| Crystal | Case | Theory | Remark | V 2p3/2 core-level binding energy (CLBE, from the surface's pre-adsorption vacuum level, aligned to one measured peak) [eV] |
|---|---|---|---|---|
| SiO2(101) (α-cristobalite, single SiOH: 4.9 nm⁻²) | V atom (in ClOV; bonded to O and Cl, and to 2 O of the surface) of the adsorbed product of the step O-VOCl2* + H → O-VOCl* + HCl (earlier: VOCl3 binds at O-H and loses Cl as HCl), surface coverage 0.61 nm⁻² | r²SCAN ΔSCF on r²SCAN+rVV10 geometries | its lab check passed, but had no case like this; its calibration, in a metal, may not carry over; the product may have lower forms; less sure, as electrons probably drifted into a level that the hole pulls down; about the mean of a spin-split line; less sure for a transition metal in a compound | 522.27 |